Pt-Co-Cu-Al compound PtCoCuAl (P4mm); DFT-PBE; lowest zone-center optical phonon frequency (negative if imaginary): 136.7 cm^-1
Ti3Ir3GeSi2 (P-6), +1% biaxial strain in the (0001) plane; DFT-PBE; density of states N(E) averaged over approximately EF ± 0.2 eV: 0.789 states/eV per atom
Ba-In compound BaIn2 (P4/nmm); DFT-r2SCAN (remark: doubtful); single-crystal elastic constant C44: 16.21 GPa; Voigt-Reuss-Hill Poisson ratio ν_VRH: 0.253; polycrystalline longitudinal sound velocity: 3.057 km s⁻¹; transverse elastic wave velocity in the polycrystal: 1.759 km s⁻¹; Debye temperature (elastic): 178.7 K
barium bismuth tantalum oxide (Ba2BiTaO6) (I4/m), on the lattice of Sr2BiTaO6; DFT (LDA); CBM effective mass: 0.54 m0
GeSi2O6 (C222), at 12 GPa; rigid-ion Morse (force field); average volume per atom: 13.7 Å^3/atom
Rb2MnO2 (Pbcn); PBE+U; a-axis length: 10.99 Å; lattice constant b: 6.529 Å; unit-cell edge length c: 5.760 Å
gallium aluminum arsenide (Ga2AlAs3) (Imm2), +2% biaxial strain in the (001) plane; DFT-PBEsol (remark: without LO-TO splitting); highest Γ-point phonon frequency: 343 cm^-1
platinum gallium arsenide (Pt6GaAs) (P4/mmm); DFT-r2SCAN; density of states N(E) averaged over approximately EF ± 0.2 eV: 0.648 states/eV per atom
GeSiC (Imm2), -2% biaxial strain in the (001) plane; RPBE; density of states N(E) averaged over approximately EF ± 0.2 eV: 0.151 states/eV per atom
barium lead titanium oxide (Ba4PbTi5O15) (P4/mmm); DFT-PBE; a-axis length: 4.010 Å; unit-cell edge length c: 20.04 Å; density: 6.369 g cm⁻³; average nearest-neighbour interatomic distance: 2.166 Å; d_min(Ba–first shell): 2.836 Å; d_max from Ba to its first coordination shell: 2.843 Å
tin germanide (SnGe) (I-4m2); DFT-r2SCAN (remark: doubtful: it includes the strain energy of another functional's geometry); enthalpy of formation: 0.27 eV atom⁻¹
HgZn2STe2 (P3m1); Stillinger-Weber (force field) (remark: without LO-TO splitting); highest Γ-point phonon frequency: 405 cm^-1
silver(III) oxide (Fdd2), -0.5% uniaxial strain along [001]; DFT-PBEsol; d_max from Ag to its first coordination shell: 2.036 Å; mean lateral strain ε_lat: 0.145 %
monoclinic Nb6C5 (C2/m); DFT (LDA); density of states N(E) averaged over approximately EF ± 0.4 eV: 0.337 states/eV per atom
Mo2S3Se (Pmn2_1), +1.5% biaxial strain in the (010) plane; PBE+D3(BJ); d_max from Mo to its first coordination shell: 2.530 Å; out-of-plane strain ε⊥ for the (010) orientation: -0.524 %
WMo3S8 (P-6m2); GFN1-xTB (tight binding) (remark: doubtful: it relaxed to a cell whose proportions differ from the given one's by over 8%); CBM effective mass: 0.90 m0
lanthanum lutetium oxide (P3m1); WC (remark: doubtful: it includes the strain energy of another functional's geometry); enthalpy of formation: -3.57 eV atom⁻¹
rock-salt SiC (Fm-3m); MS2; density of states N(E) averaged over approximately EF ± 0.2 eV: 0.110 states/eV per atom
Sn4S5Se3 (Cm), Cm order with 46% unlike pairs; DFT (LDA); average volume per atom: 23.0 Å^3/atom
BaZrSb6 (C2/m); RPBE; density of states N(E) averaged over approximately EF ± 0.2 eV: 0.280 states/eV per atom
Cd6S2Se3Te (P31m); PBE+D3; CBM effective mass: 0.08 m0
LaScBr4Cl2 (Pm); DFT-r2SCAN (remark: doubtful); hole conductivity effective mass (directional harmonic mean): 2.200 m0
Ge4S3Se5 (C2), +2% biaxial strain in the (001) plane, other dimensions held; DFT-PBE (remark: doubtful); CBM effective mass: 0.41 m0
trigonal tellurium (P3_121); DFT-PBE (remark: doubtful); a-axis length: 4.510 Å; average nearest-neighbour interatomic distance: 2.893 Å [lab value: a = 4.457, c = 5.929 Å (trigonal, 300 K)]